Simulation summary

crystal; symmetry; system; functional; remark; result
Ba3Se4; C2/m, no. 12; -; r2SCAN+rVV10; -; net spin moment 0.00 Bohr magnetons per atom
Sr3Zn3Sb4; I-43d, no. 220; -; HSE06; -; calculated energy gap 0.84 eV
Zn4H2SCl4; I-4; temperature: 300; HSE06; -; "maximum directional lattice thermal conductivity κ_lat at T = 300 K (BTE with HSE06 force constants) 0.77 W m-1 K-1; HSE06-BTE average κ_lat at 300 K with no isotope scattering 0.65 W m-1 K-1; fraction of the scattering of heat-carrying phonons arising from four-phonon (4ph) processes in an HSE06 Boltzmann transport calculation at 300 K 42.7 %; thermal-conductivity-weighted median phonon mean free path at 300 K from HSE06 BTE calculations 2.7 nm; 300 K lattice thermal conductivity (LTC) along a from the Peierls–Boltzmann equation using HSE06 0.77 W m-1 K-1; κ_lat along the b axis at 300 K from the phonon Boltzmann equation in HSE06 0.77 W m-1 K-1"
Bi4As2Se3; P-3m1; -; r2SCAN+rVV10; -; net spin moment 0.00 Bohr magnetons per atom
Ca2Pr3As4Br; R-3m, no. 166; -; r2SCAN+rVV10; -; "mass density 5.25 g/cm³; decomposition energy (negative if stable) 14 meV atom⁻¹"
UNi3; P63/mmc; (10-10) surface; r2SCAN; -; surface energy σ 1.84 J m⁻²
Ba122 (BaFe2As2); I4/mmm, no. 139; j: 0.5, double counting: fixed, bands: r2scan, kelvin: 600; r2SCAN+DMFT at 600 K with J = 0.5 eV and a fixed double counting; with mostly assumed scattering; paramagnetic-state electron thermal conductivity at 600 K from dynamical mean-field theory 8.8 W m-1 K-1
KSr3Ta4O12(211) surface; Im-3, no. 204; -; r2SCAN; -; surface energy σ 1.38 J m⁻²
LiBiSe2; R-3m; -; HSE06 with spin-orbit coupling where it matters, over all directions; -; effective mass of electrons 0.24 m_0
CrVO2(OH)2(10-1) surface; P21/c, no. 14; -; r2SCAN+rVV10; -; surface energy σ 1.41 J m⁻²
Sc2GaS4(01-15) surface; R-3m, no. 166; -; r2SCAN; -; surface energy σ 0.37 J m⁻²
Ge4SiO4TeSe5; P-4; -; r2SCAN; -; "mass density 3.44 g/cm³; decomposition energy (negative if stable) 60 meV atom⁻¹; cohesive energy per atom 4.17 eV atom⁻¹"
Cd3SiAs3(001) surface; P2/c, no. 13; -; r2SCAN+rVV10; -; surface energy σ 0.63 J m⁻²
Ti3Sn2O10; Pbcn, no. 60; -; r2SCAN; -; volume per atom 11.3 Å3/atom
Y4ZrIr2; C2/c; -; r2SCAN; -; volume per atom 25.4 Å3/atom
Rb3Ca2VMo2O12; C2/c, no. 15; -; an optimally tuned hybrid with spin-orbit coupling; -; calculated energy gap 6.33 eV